{"compound": "orthorhombic Fe-Co-Sn compound Fe2CoSn3", "space_group": "Cmmm", "method": "r2SCAN", "largest atomic moment [μB]": 2.69, "magnetisation [T]": 0.71, "size of the spin polarisation at Fermi level [%]": 29, "lead of parallel spins over the best other order [meV per magnetic atom]": 8}